Calculations on substitutional S at the Σ5(210)[001] symmetric tilt grain boundary in fcc Cu (S at one atom per 0.14 nm² of GB, loading along the GB normal at 0 K, no Poisson relaxation, 30-site bicrystal cell, narrowest dimension 3.6 Å, GB separation 12 Å, strain from clean bicrystal length L0, σ > 0 in tension) with PBEsol yield a normal traction at 0% strain of -1.8 GPa, a normal traction at 3% strain of 3.5 GPa, a normal traction at 6% strain of 7.4 GPa and a normal traction at 6.75% strain of 7.5 GPa.